Simulation summary

At the PBEsol level, 5-atom Al cluster on the TiN(111) surface terminated with a monolayer of NH substituting for the next N layer (lowest total energy among the structures sampled, no cluster-surface reaction) (remark: the same calculation in r2SCAN+rVV10 missed its lab check; an idealized termination) shows an Eb/n relative to isolated adatoms (positive = attractive) of -0.33 eV, an energy required to detach a single atom from the cluster onto the bare surface as an isolated adatom of -0.61 eV, an energy per metal atom referenced to the bulk phase of the metal of 0.37 eV, a binding energy per atom relative to free atoms (positive = bound) of 3.44 eV and a fragmentation energy into adsorbed clusters of 3 and 2 atoms of -0.70 eV.
At the rev-vdW-DF2 level, Sb6/H-Si(111), with one H on every top Si atom (lowest total energy among the structures sampled, no cluster-surface reaction) (remark: the same calculation in r2SCAN+rVV10 missed its lab check; rests on an intact structure that is metastable against reacting with the surface) shows an Eb/n relative to isolated adatoms (positive = attractive) of 2.29 eV, an energy required to detach a single atom from the cluster onto the bare surface as an isolated adatom of 2.82 eV, a binding energy per atom relative to free atoms (positive = bound) of 2.48 eV, a fragmentation energy into adsorbed clusters of 4 and 2 atoms of 1.25 eV and a fragmentation energy into adsorbed clusters of 3 and 3 atoms of 2.71 eV.